formula & space group & functional & result & observed \\
\hline
K2BeSi4O10 & P21/c & DFT-HSE06 & computed electronic band gap 6.57 eV & - \\
BiOBr & Pnma & HSE06+D3 & computed Eg (direct) 3.86 eV; crystallographic density Dx 8.05 g/cm3 & BiOBr (P4/nmm): smallest direct gap 3.0 eV (293 K, optical absorption); BiOBr (tetragonal, P4/nmm): density 8.082 g/cm³ (288 K) \\